Simulation summary

- YGe3 (Cmcm), (131) surface: RPBE non-dissociative N2 adsorption energy with the RPBE functional -0.23 eV
- ErNiP(10-14) surface (P6_3/mmc): RPBE non-dissociative N2 adsorption energy with the RPBE functional -0.62 eV
- GaHf4Si(100) surface (P4/mcc): RPBE non-dissociative N2 adsorption energy with the RPBE functional -3.25 eV
- antiperovskite Co3InN(100) surface: RPBE non-dissociative N2 adsorption energy with the RPBE functional -0.39 eV
- IIr2La4(0001) surface (R-3m): RPBE non-dissociative N2 adsorption energy with the RPBE functional -0.12 eV
- RuIr (P-6m2), (0001) surface: RPBE non-dissociative N2 adsorption energy with the RPBE functional -0.38 eV
- N6TiZr5(131) surface (C2/m): RPBE non-dissociative N2 adsorption energy with the RPBE functional -0.28 eV
- Co4Fe3Ge(112) surface (P4/mmm): RPBE non-dissociative N2 adsorption energy with the RPBE functional -0.10 eV
- AuHf2Pd2(001) surface (Cmcm): RPBE non-dissociative N2 adsorption energy with the RPBE functional -0.79 eV
- Al3Sc12Zr(001) surface (P4/mmm): RPBE non-dissociative N2 adsorption energy with the RPBE functional -3.24 eV
- TiP-type zirconium monoarsenide(10-10) surface: RPBE non-dissociative N2 adsorption energy with the RPBE functional -0.22 eV
- Ir2Ni(110) surface (Immm): RPBE non-dissociative N2 adsorption energy with the RPBE functional -0.26 eV